First-principles data

| Compound | Space group | Functional | Remark | Result |
|---|---|---|---|---|
| HgCu2SiSSe3 | Cm | HSE06 | - | electron band mass 0.14 m0 |
| Zn2MnMgN | P4/mmm | LDA | not the ground state | net spin moment 0.46 μ_B/atom |